cubic AlSc (Pm-3m), scandium atoms randomly occupying aluminum lattice sites, starting from ferromagnetic order, with defects on 12% of aluminum positions, or 6.1 out of 100 sites in the crystal / DFT (PBEsol) (remark: relaxed without spin) / typical nearest-neighbour Al–Al separation 3.30 Å / typical nearest-neighbor distance from Al to Sc 2.88 Å / typical nearest-neighbour Sc–Sc separation 3.05 Å
a-Ta60Al15N25, quenched from the melt / DFT (PBEsol) (remark: a learned potential made the glass) / typical distance from each Al atom to its closest Al neighbor 2.75 Å / typical distance from Al to its nearest N neighbor 2.96 Å / typical distance from Al to its nearest Ta neighbor 2.69 Å / typical distance from each N atom to its closest N neighbor 2.82 Å / typical distance from N to its nearest Ta neighbor 2.07 Å / typical distance from each Ta atom to its closest Ta neighbor 2.78 Å